Simulation summary

- CeSbTe in Pnma, No. 62: r2SCAN+rVV10 largest atomic magnetic moment 0.96 μ_B, magnetization 0.00 T, magnitude of the spin polarization at the Fermi level 0.00 %, FM stabilisation energy against the most favourable competing order -4 meV per magnetic atom
- BaAg2SnS4 in I-42m: DFT-HSE06 formation enthalpy -0.89 eV atom⁻¹
- NbRu2Be in Fm-3m, (311) surface: DFT-r2SCAN work function φ 3.71 eV
- SrSi7N10 in Pc, No. 7: r2SCAN+rVV10 formation enthalpy -1.37 eV atom⁻¹